Calculated properties

## 4H-SiC (space group P63mc), O on C's site next to O on C's site, 4H polytype, charge +2, C1 symmetry, atom: the defect's O with the longer distance to its nearest Si, with 3 Si as neighbours
DFT-r2SCAN results
maximum eigenvalue of the atom's 3×3 on-site Hessian block (all other atoms frozen): 14.5 eV/Å²
intermediate principal value of the onsite force-constant tensor Φ_ii (all other atoms clamped): 14.0 eV/Å²
lowest eigenvalue of the single-atom Hessian (all other atoms frozen): 9.37 eV/Å²

## beta-Si3N4, Hf_{Si}–C_{Si} pair, charge -3, C1 symmetry, atom: the defect's C, with 2 N and 1 Si as neighbours
DFT-r2SCAN results
remark: the defect has a further local mode, which wasn't calculated
maximum eigenvalue of the atom's 3×3 on-site Hessian block (all other atoms frozen): 48.1 eV/Å²
intermediate principal value of the onsite force-constant tensor Φ_ii (all other atoms clamped): 39.3 eV/Å²
lowest eigenvalue of the single-atom Hessian (all other atoms frozen): 8.90 eV/Å²

## 2H-MoS2 (space group P63/mmc), N on S's site, 2H polytype, at the measured lattice, charge 0, C3v symmetry, atom: the defect's N, with 3 Mo as neighbours
DFT-r2SCAN results
maximum eigenvalue of the atom's 3×3 on-site Hessian block (all other atoms frozen): 16.5 eV/Å²
intermediate principal value of the onsite force-constant tensor Φ_ii (all other atoms clamped): 15.3 eV/Å²
lowest eigenvalue of the single-atom Hessian (all other atoms frozen): 14.9 eV/Å²

## monoclinic HfO2 (space group P21/c), C on O's site next to Mg on Hf's site, charge 0, at a 3-fold site of O, C1 symmetry, atom: the defect's C, with 1 O, 3 Hf and 1 Mg as neighbours
DFT-r2SCAN results
maximum eigenvalue of the atom's 3×3 on-site Hessian block (all other atoms frozen): 41.9 eV/Å²
intermediate principal value of the onsite force-constant tensor Φ_ii (all other atoms clamped): 8.92 eV/Å²
lowest eigenvalue of the single-atom Hessian (all other atoms frozen): 5.24 eV/Å²